We ran ωB97X-D3(BJ) on the gas-phase silylation reaction B(CH3)3 + Si2H6 → CH3B(CH3)SiH3 + SiH3CH3 and found that its entropy of reaction at 298 K and 1 bar is 5.9 J/(mol K) and its ZPE correction to ΔH_rxn is 0.4 kJ/mol.

We ran r2SCAN on HSE06 geometries on an Al atom occupying a Ga lattice site complexed with a Ga monovacancy in monoclinic InGaZnO4 (P2/m) (Ga and Zn ordered in rows, charge -2, spin 1/2, about Cs symmetry, nucleus: Zn with 5 O at 1.99 to 2.08 Å, 2.08 Å from the atom with the most spin, mean of 2 alike) (remark: the isotropic part lacks core polarization) and found that its ⁶⁷Zn Fermi contact parameter a is -9.43 MHz and its ⁶⁷Zn dipolar hyperfine coupling T (A∥ = a_iso + 2T) is -0.58 MHz.

When Ni on Ge's site in GeSi3 (P-4m2) (an ordered alloy) is calculated with r2SCAN with HSE06 band edges (remark: a further charge may be stable; this method missed its lab check), the maximum stable charge state is 0.00 e and the lowest stable charge state q is -1 e.

We ran ωB97M-V//r2SCAN+rVV10 on ZnEt2 adsorbed on fluorinated bixbyite In2O3(111), with 3.4 bridging F per nm² (coverage 0.56 per nm², intact) (remark: not checked against measurements; at best metastable, as a reacted form is lower in r2SCAN+rVV10; a bond of the surface opens) and found that its adsorption energy E_ads (negative = exothermic) is -1.22 eV.